Simulation summary

| Crystal | Space group | Case | Functional | Remark | Result |
|---|---|---|---|---|---|
| Ag2SnSTe2 | P3m1, no. 156 | in the unit cell of In2SnSTe2 | LDA (VWN) | - | DOS within ~0.2 eV of E_F 0.770 states/eV per atom |
| Hf2Zn3Al3 intermetallic | Pmmm, no. 47 | - | HSE06 | - | DOS within ~0.2 eV of E_F 0.217 states/eV per atom |
| Li7Cu | Cmmm | - | r2SCAN-L | doubtful | DOS within ~0.2 eV of E_F 0.381 states/eV per atom |
| Sc2Pt2Al intermetallic | Immm, no. 71 | in the unit cell of Sc2Co2Al | PBEsol | - | DOS within ~0.2 eV of E_F 0.724 states/eV per atom; Voigt–Reuss–Hill shear modulus 59.97 GPa; Young's modulus (Voigt–Reuss–Hill average) 166.9 GPa; ν_VRH 0.392; polycrystalline longitudinal sound velocity 5.537 km s⁻¹; speed of sound (shear waves, polycrystal) 2.338 km s⁻¹ |
| AlCo2Cu5 intermetallic | C2/m, no. 12 | - | r²SCAN | - | DOS within ~0.2 eV of E_F 0.389 states/eV per atom; spin polarization P close to the Fermi level -23.44 %; largest local spin magnetic moment μ_spin 1.690 μ_B |
| Lu2IrCo intermetallic | P4/mmm, no. 123 | - | N12 | - | DOS within ~0.2 eV of E_F 0.414 states/eV per atom; average v_F 5.313 10⁵ m/s; spin polarization P close to the Fermi level 27.72 %; largest local spin magnetic moment μ_spin 0.580 μ_B; MAE (positive for easy axis) -0.055 meV per atom; E_MCA/V (easy axis positive) -0.496 MJ/m³ |
| Fe3Co2Pt intermetallic | P-3m1, no. 164 | in the unit cell of Fe3Co2Ni | WC | - | DOS within ~0.2 eV of E_F 1.109 states/eV per atom; spin polarization P close to the Fermi level -74.31 %; largest local spin magnetic moment μ_spin 2.684 μ_B |
| TaMo3 intermetallic | Immm, no. 71 | - | r²SCAN | - | DOS within ~0.2 eV of E_F 0.438 states/eV per atom; average v_F 7.800 10⁵ m/s |